Formula & Case & Method & Remark & NQCC C_Q for Ga-71 [MHz] & Quadrupole asymmetry parameter η \\
\hline
amorphous InGaZnO4 & Ga atom (bonded to 5 O; to 4 O without the defect; 2.40 Å from the defect) at interstitial H (charge -1; as a hydroxyl; nearest metals Ga at 2.3 Å, Ga at 2.4 Å, Zn at 2.4 Å, In at 2.6 Å and Zn at 2.7 Å) & r2SCAN & such values missed their lab check; a learned potential made the glass; it may ionize in a larger cell; metals trap two of the electrons, and in HSE06 such forms are almost never as stable as charge +1; includes a lasting rearrangement of the glass & -13.1 & 0.75 \\